First-principles data

According to r2SCAN+rVV10, NpIn2NaCl6 (C2/m, #12) has a size of the spin moment per neptunium atom with spin-orbit interaction included of 3.54 Bohr magnetons and a net μ_spin (SOC) of 3.88 μB per formula unit.